Calculated properties

formula & space group & functional & remark & E_mix (ref. SnGeS2 and SnGeSe2, both P21/c) [meV per atom] \\
\hline
Sn4Ge4Se7S & P1 & hybrid DFT (HSE06) & doubtful: it includes the strain energy of another functional's geometry & 1.803 \\